Computed values

Calculations on the C-C pair (C$_{N}$–C$_{N}$) in BN in F$\bar{4}$3m (charge +1, spin 1/2, about C2v symmetry, nucleus: B with 2 N at 1.51 Å and 2 C at 1.59 Å, 1.59 Å from the atom with the most spin) with r2SCAN on HSE06 geometries (remark: in a test radical the isotropic part was over 25% off the all-electron value) yield an isotropic ¹¹B hyperfine coupling constant of -6.48 MHz and an axial part b of the boron-11 hyperfine tensor (where A∥ = a + 2b) of -1.38 MHz.